DFT results

PBEsol run on TaHfWC3 (space group I4mm, tetragonal), lattice parameters set to TaNbWC3 values finished: density of electronic states g(E) within roughly 0.2 eV on either side of the Fermi level = 0.311 states/eV per atom
PBE run on LiPt7 (space group Fm-3m, cubic) finished: density of electronic states g(E) within roughly 0.2 eV on either side of the Fermi level = 1.170 states/eV per atom
MS2 run on WAs (space group I4_1md, tetragonal) finished: density of electronic states g(E) within roughly 0.2 eV on either side of the Fermi level = 0.616 states/eV per atom, Fermi-surface average of vF = 4.198 10⁵ m/s
RPBE run on osbornite (titanium(III) nitride), at 1.5 GPa finished: density of electronic states g(E) within roughly 0.2 eV on either side of the Fermi level = 0.441 states/eV per atom, Fermi-surface average of vF = 6.794 10⁵ m/s, free-carrier plasma energy averaged over all directions = 7.530 eV, direction-averaged ρλ = 6.120 10⁻¹⁶ Ω m² [measured: TiN (Fm-3m) at ambient pressure: plasma energy = 7 eV]
PBEsol run on HfNbN (space group P3m1, trigonal), lattice parameters set to HfMoN values finished: density of electronic states g(E) within roughly 0.2 eV on either side of the Fermi level = 0.262 states/eV per atom, Fermi-surface average of vF = 3.632 10⁵ m/s, free-carrier plasma energy averaged over all directions = 2.770 eV, ħω_p,ab = 2.675 eV, unscreened plasma frequency along c = 2.951 eV, direction-averaged ρλ = 28.88 10⁻¹⁶ Ω m²
r²SCAN run on HfIr3 (space group Pm-3m), -1.2% biaxial strain in the (001) plane finished: density of electronic states g(E) within roughly 0.2 eV on either side of the Fermi level = 0.623 states/eV per atom, Fermi-surface average of vF = 5.311 10⁵ m/s, free-carrier plasma energy averaged over all directions = 6.155 eV, ħω_p,ab = 6.213 eV, unscreened plasma frequency along c = 6.038 eV, direction-averaged ρλ = 8.245 10⁻¹⁶ Ω m²
r²SCAN run on yttrium hypocarbide (Y2C) (space group R-3m, rhombohedral) finished: density of electronic states g(E) within roughly 0.2 eV on either side of the Fermi level = 0.773 states/eV per atom, Fermi-surface average of vF = 2.290 10⁵ m/s, free-carrier plasma energy averaged over all directions = 2.310 eV, ħω_p,ab = 2.644 eV, unscreened plasma frequency along c = 1.422 eV, direction-averaged ρλ = 21.16 10⁻¹⁶ Ω m²
AM05 run on NbRuNiSi2 (space group I-4m2), on the lattice of ZrRuNiSi2 finished: density of electronic states g(E) within roughly 0.2 eV on either side of the Fermi level = 0.572 states/eV per atom
WC run on β-elemental tin (space group I4_1/amd, tetragonal), under biaxial strain of +1.6% in the (001) plane finished: density of electronic states g(E) within roughly 0.2 eV on either side of the Fermi level = 0.487 states/eV per atom, Fermi-surface average of vF = 12.93 10⁵ m/s, free-carrier plasma energy averaged over all directions = 9.098 eV, ħω_p,ab = 9.396 eV, unscreened plasma frequency along c = 8.469 eV, direction-averaged ρλ = 8.303 10⁻¹⁶ Ω m²
r²SCAN run on AlB2-type titanium diboride (space group P6/mmm, hexagonal) finished: density of electronic states g(E) within roughly 0.2 eV on either side of the Fermi level = 0.124 states/eV per atom, direction-averaged ρλ = 23.20 10⁻¹⁶ Ω m², bulk resistivity × MFP, basal plane = 21.36 10⁻¹⁶ Ω m², ρ0λ along c = 28.04 10⁻¹⁶ Ω m²
PBE run on Zr2TaWN2 (space group P4mm, tetragonal) finished: density of electronic states g(E) within roughly 0.2 eV on either side of the Fermi level = 0.870 states/eV per atom
r²SCAN run on ZrRuPtSi2 (space group I-4m2, tetragonal), lattice parameters set to ZrRuNiSi2 values finished: density of electronic states g(E) within roughly 0.2 eV on either side of the Fermi level = 0.323 states/eV per atom
PBE+rVV10L run on Si5Sn (space group R32, rhombohedral) finished: density of electronic states g(E) within roughly 0.2 eV on either side of the Fermi level = 0.427 states/eV per atom
AM05 run on yttrium hexaboride (YB6) (space group Pm-3m, cubic), at 2.5 GPa finished: density of electronic states g(E) within roughly 0.2 eV on either side of the Fermi level = 0.119 states/eV per atom
PBE run on AuCuAl2 (space group P2/m, monoclinic) finished: density of electronic states g(E) within roughly 0.2 eV on either side of the Fermi level = 0.319 states/eV per atom, Fermi-surface average of vF = 9.256 10⁵ m/s, isotropic shear modulus μ (Hill approximation) = 27.53 GPa, VRH Young's modulus = 75.99 GPa, Poisson's ratio (Hill) = 0.380, polycrystalline longitudinal sound velocity = 4.112 km s⁻¹
PBEsol run on K2CuBr4 (space group P4/mmm, tetragonal) (remark: doubtful) finished: density of electronic states g(E) within roughly 0.2 eV on either side of the Fermi level = 0.362 states/eV per atom, maximum local spin moment = 0.241 Bohr magnetons, Poisson's ratio (Hill) = 0.248